With r2SCAN, we obtain for Ru (Fm-3m) (in uniaxial strain normal to (100), lateral lattice held) (remark: run without spin, though a magnetic state lies lower at the highest stress) a ΔV/V_0 at 1.2% tensile strain of 1.2 %, a ΔV/V_0 at 3% tensile strain of 3.0 % and a ΔV/V_0 at 6% tensile strain of 6.0 %.
With RPBE//rev-vdW-DF2, we obtain for CH3OH* dissociation into CH3* and OH* on Cl-precovered Ir(111) (7.8 Cl/nm²) (1.03 nm² cell) (remark: not checked against measurements; the layer rearranges into a higher form than its reference, and a lower one may exist; the search may have missed a lower arrangement of the layer) a reaction energy for separately adsorbed reactants and products of 0.81 eV.
Calculations on a normal Si-Si bond near the interface between SiO2 and Si0.5Ge0.5(001) strained to the Si lattice constant (1.6 Å into the Si0.5Ge0.5 from interface 1, total charge 0, reaction: Si-Si + HCl → Si-Cl + H-Si) with RPBE + transition-state theory with a kT/h prefactor (remark: one path at one site in one model; more than one step, with one saddle converged; not checked against measurements) yield a log10 k_f (k_f in s⁻¹, ZPE-corrected) at 125 °C of -2.7, a log10 k_f (k_f in s⁻¹, ZPE-corrected) at 400 °C of 3.9, a decadic logarithm of the ZPVE-corrected rate constant of the reverse reaction in s⁻¹ at 125 °C of 5.8 and a decadic logarithm of the ZPVE-corrected rate constant of the reverse reaction in s⁻¹ at 400 °C of 8.9.
Calculations on Sn-substituted α-Ga2O3 (R-3c, 1.56% Sn on the Ga site, 6.5×10²⁰ cm⁻³) (periodic array of neutral dopants, at the undoped r2SCAN lattice, no spin-orbit coupling) with TASK on r2SCAN geometries (remark: the same calculation in HSE06 missed its lab check) yield a c-axis electron conductivity mass of the pristine host under equivalent rigid-band n-type doping of 0.401 m_e and a conductivity effective mass perpendicular to c (pristine host, rigid-band model, same electron density) of 0.382 m_e.
Calculations on a Zn atom (bonded to 4 O; 3.75 Å from the defect) at interstitial H (charge +1; as a hydroxyl; nearest metals Zn at 2.4 Å, Zn at 2.4 Å, Zn at 2.6 Å, Zn at 2.6 Å and In at 2.7 Å) in amorphous In-Zn oxide (In:Zn = 1:5) with HSE06 on r2SCAN geometries (remark: such values missed their lab check; a learned potential made the glass) yield a ⁶⁷Zn quadrupole coupling constant (C_Q) of 10.4 MHz.
With HSE06 on r2SCAN geometries, we obtain for O_P at the perfect screw dislocation in InP (F-43m) (Burgers vector 1/2⟨110⟩, line along ⟨110⟩, core structure: glide set, reconstructed with a double period, one defect per 16.7 Å of line) (remark: the same calculation in r2SCAN missed its lab check in Si) a segregation energy to the dislocation for charge state +1, sign chosen so that positive means attraction of 1.40 eV.
Calculations on a Mo atom (bonded to 6 C) of intact adsorbed Mo(CO)6 on HfO2(001) (monoclinic, fluorinated, bridging F: 7.6 nm⁻²) (coverage 0.95 per nm²) with r2SCAN on r2SCAN+rVV10 geometries (remark: one of several forms of this termination; the surface is metastable, as it has a lower form) yield a Mo Bader charge (ground state) of 1.41 e, a final-state partial charge on Mo from Bader analysis, including the charge of the core hole of 1.13 e and a Bader electron gain ΔN of the adsorbate in response to core ionization (overestimates the transferred charge) of 0.07.
With PBE0-D3(BJ)/SMD//B3LYP-D4, we obtain for H3PO4-promoted Si–O bond cleavage by water in the aluminum silicate cluster SiF3-OAl(OH)2(H2O) in aqueous solution (3 further explicit waters, etchant at 1 mol/L, an alternative to the lowest path found, associative path) (remark: this method missed its lab check; the metal has fewer neighbors than in many solids, so may react far more easily than its film; the metal may hold too few waters; forms with a further bridge, which can be much lower, were left out) an activation free energy at 25 °C (largest rise from the reactants or any earlier minimum) of 57.3 kJ/mol.
With HSE06 + transition-state theory with a kT/h prefactor, we obtain for a Si dangling bond (backed by two Si and one O) near the interface of Al2O3 on Si(001) (0.6 Å into the Si from interface 2, the lower (001) face of Si against Al2O3, total charge 0, reaction: Si-H + H2O → Si-OH + H2) (remark: one path at one site in one model; not checked against measurements) a log10 k_f (k_f in s⁻¹, ZPE-corrected) at 125 °C of -3.9, a log10 k_f (k_f in s⁻¹, ZPE-corrected) at 400 °C of 3.2, a decadic logarithm of the ZPVE-corrected rate constant of the reverse reaction in s⁻¹ at 125 °C of -8.5 and a decadic logarithm of the ZPVE-corrected rate constant of the reverse reaction in s⁻¹ at 400 °C of 0.4.
Calculations on the reaction WF5* → WF4* + F* (further dissociation; following WF6 → WF5* + F*; the grafted W is bonded to three Rh of the surface) on bare Rh(111) (0.99 nm² cell) with r2SCAN+rVV10 (remark: r2SCAN+rVV10's magnetism here may be an artefact) yield a q_B(reacting Rh, TS) of -0.28 e, a q_B(reacting W, TS) of 2.69 e and a q_B(reacting F, TS) of -0.66 e.
With rev-vdW-DF2, we obtain for the band of the symmetric C-H stretch of CH3 bonded to N (one mode per cell) at the reacting site after the step SiMe3(NMe2) → SiMe3* + NMe2* on Mo(110) with 0.5 ML O in threefold hollows, (2×1) (1.1 nm² cell) (remark: the product may have lower forms) a mean length of the bonds involved in the stretch of 1.104 angstrom.
Calculations on the aqueous cleavage of the In-O bond of InCl2(H2O)-OIn(OH)2(H2O) (a cluster model of In2O3) by HF2⁻ (3 further explicit waters, etchant at 1 mol/L, an alternative to the lowest path found, a path on which the metal first binds the new group) with ωB97M-V/C-PCM//B3LYP-D4 (remark: this method missed its lab check; the metal has fewer neighbors than in many solids, so may react far more easily than its film; the metal may hold too few waters; ωB97M-V's barriers on metals are below measured ones; forms with a further bridge, which can be much lower, were left out) yield an activation free energy at 25 °C (largest rise from the reactants or any earlier minimum) of 52.9 kJ/mol.
Calculations on monoclinic (P21/c) Hf0.5Zr0.5O2 with Sc on 3.12% of the cation sites and F on 1.56% of the anion sites (stress-free, one quasi-random Zr16Hf15ScO63F cell) with PBEsol (remark: not checked against measurements) yield a total energy relative to the ferroelectric orthorhombic phase (Pca21) of -55.2 meV per formula unit.
With PBEsol, we obtain for the band of the Si-O stretch of OH bonded to In and Si (one mode per cell) at the reacting site after the step O-H* + InMe3 → O-InMe2* + CH4 on hydroxylated α-cristobalite SiO2(101) (single silanols, 4.9 OH/nm²) (1.6 nm² cell) (remark: not checked against measurements; the product may have lower forms) an IR band intensity per simulation cell (electric field along the surface normal) of 55 km/mol.
Calculations on an O atom (bonded to 4 In; 3.14 Å from the defect) at interstitial H (charge -1; as H on metal; nearest metals In at 1.8 Å, In at 2.1 Å, In at 2.3 Å, In at 2.8 Å and In at 3.5 Å) in amorphous In-Ga oxide (In:Ga = 3:1) with LAK on r2SCAN geometries (remark: such values missed their lab check; a learned potential made the glass; usually not the lowest form at this charge) yield a ¹⁷O quadrupole coupling constant (C_Q) of 3.05 MHz.
Calculations on B on Si's site with added H near the interface of pseudomorphic Si0.75Ge0.25 on Si(001) (0.7 Å into the Si0.75Ge0.25 from interface 1) with HISS (remark: one site in one model; one charge is only metastable; the passivant doesn't stay bonded at the defect; the same calculation in HSE06 missed its lab check) yield a defect transition level (0/-1) above E_V of Si0.75Ge0.25 of 2.11 eV and a defect transition level (0/-2) above E_V of Si0.75Ge0.25 of 1.40 eV.